Computed values

| crystal | system | functional | electron affinity [eV] |
|---|---|---|---|
| Ge2Si10H3 | ultrathin sheet, Cl substituted for the outermost H atoms | r2SCAN meta-GGA | 5.0 |